Formula, System, Functional, Remark, NQCC C_Q for ²H [MHz], Asymmetry ηQ of the quadrupole coupling tensor
"InGaZnO₄ (amorphous, quench rate = 270 K/ps)", "H atom (of a hydroxyl; nearest O at 0.978 and 2.33 Å; its O has Ga at 1.97 Å (which has 5 O), In at 2.22 Å (6 O), In at 2.48 Å (6 O)) at an O vacancy holding two H (charge +2; as one H on metal and a hydroxyl; the missing O was bonded to 2 In and 2 Zn; nearest metals Zn at 1.7 Å, Zn at 1.9 Å, In at 2.9 Å, In at 3.4 Å and Ga at 3.5 Å)", HSE06 on r2SCAN geometries, "such values missed their lab check, which had only other elements; a learned potential made the glass; includes a lasting rearrangement of the glass", 0.264, 0.03